{"compound": "BaCa2Ga2Al2", "space_group": "R-3m", "method": "r²SCAN", "wavelength of the dip in R(λ) [nm]": 410, "R_min at the reflectivity dip [%]": 50}
{"compound": "triclinic C₆H₆N₄O₃Pb", "space_group": "P1̄", "method": "r²SCAN+rVV10", "oxygen 2p occupation number per atom": 4.8, "VBM-referenced center of mass of the occupied O 2p partial DOS [eV]": -3.64, "nitrogen 2p occupation number per atom": 3.3, "VBM-referenced center of mass of the occupied N 2p partial DOS [eV]": -4.26, "hydrogen 1s occupation number per atom": 0.6, "VBM-referenced center of mass of the occupied H 1s partial DOS [eV]": -6.42}
{"compound": "triclinic C₁₄H₂₈CoNa₂O₂₀", "space_group": "P1̄", "method": "r²SCAN+U+rVV10", "cobalt 3d occupation number per atom": 7.2, "VBM-referenced center of mass of the occupied Co 3d partial DOS [eV]": -2.06, "hydrogen 1s occupation number per atom": 0.4, "VBM-referenced center of mass of the occupied H 1s partial DOS [eV]": -7.03, "carbon 2p occupation number per atom": 2.5, "VBM-referenced center of mass of the occupied C 2p partial DOS [eV]": -5.17}
{"compound": "rhombohedral CaGeSi", "space_group": "R3̄m", "method": "r²SCAN", "plasma energy [eV]": 1.94, "square root of the mean-square Fermi velocity [×10⁵ m/s]": 4.33, "interconnect figure of merit ρλ [×10⁻¹⁶ Ω m²]": 65.5, "plasma frequency along the direction where it is lowest [eV]": 1.67, "plasma frequency along the direction where it is highest [eV]": 2.39, "product of resistivity and electron mean free path along the most favourable axis [×10⁻¹⁶ Ω m²]": 52.6}
{"compound": "Chevrel-phase Mo₆S₈Tm", "method": "r²SCAN", "average QTAIM charge of Tm [e]": 2.03, "average QTAIM charge of Mo [e]": 0.98, "average QTAIM charge of S [e]": -0.99}
{"compound": "CaY3Ni14", "space_group": "R3m", "method": "r²SCAN", "shortest Ni–Ni distance [angstrom]": 2.40, "nearest-neighbour bond length d(Ca–Ni) [angstrom]": 2.81, "nearest-neighbour bond length d(Y–Ni) [angstrom]": 2.83}
{"compound": "tetragonal Al₃Zr₅", "space_group": "I4/mcm", "method": "r²SCAN", "shear modulus of elasticity [GPa]": 57.6, "elastic modulus [GPa]": 147, "Poisson coefficient": 0.27, "mass density [g cm⁻³]": 5.38, "bulk modulus under hydrostatic loading [GPa]": 107, "elastic anisotropy index Aᵁ": 0.39, "experimental value": "Al3Zr5 (phase not stated): density 5.392 g/cm³ (X-ray density)"}
{"compound": "monoclinic ordered Ta₀.₅Nb₀.₅W₀.₅Mo₁.₅", "space_group": "P2₁/m", "method": "r²SCAN", "plasma energy [eV]": 6.49, "square root of the mean-square Fermi velocity [×10⁵ m/s]": 7.50, "interconnect figure of merit ρλ [×10⁻¹⁶ Ω m²]": 9.38, "plasma frequency along the direction where it is lowest [eV]": 6.17, "plasma frequency along the direction where it is highest [eV]": 6.97, "product of resistivity and electron mean free path along the most favourable axis [×10⁻¹⁶ Ω m²]": 8.24}
{"compound": "orthorhombic Al₂Ge₂Sr", "space_group": "Pnma", "method": "r²SCAN", "solar absorptance of an opaque sample [%]": 52, "visible light transmission (VLT) through a 10 nm film [%]": 16, "spectral width of the hyperbolic regime [eV]": 0.00, "mean interband ε″ (800–2500 nm)": 2.4}
{"compound": "rhombohedral Ge₂Se₃", "space_group": "R3̄m", "method": "r²SCAN+rVV10", "bulk resistivity times mean free path along the axis where the product is largest [×10⁻¹⁶ Ω m²]": 29.1}
{"compound": "K2MnP2S6", "space_group": "P21/c", "method": "r²SCAN+rVV10 shifted to the HSE06 gap", "refractive index at 589 nm nearly normal to the ab plane": 2.06, "RI at 589 nm (along b)": 2.15, "589 nm refractive index along an indicatrix axis inclined at 7° to a": 2.29}
{"compound": "Ca2YNi4Ga2", "space_group": "C2/m", "method": "r²SCAN", "orbital-resolved DOS at EF for Ca 3d (eV⁻¹ per Ca atom)": 0.32, "orbital-resolved DOS at EF for Y 4d (eV⁻¹ per Y atom)": 0.65, "orbital-resolved DOS at EF for Ni 3d (eV⁻¹ per Ni atom)": 0.54, "orbital-resolved DOS at EF for Ga 4s (eV⁻¹ per Ga atom)": 0.041, "orbital-resolved DOS at EF for Ga 4p (eV⁻¹ per Ga atom)": 0.63}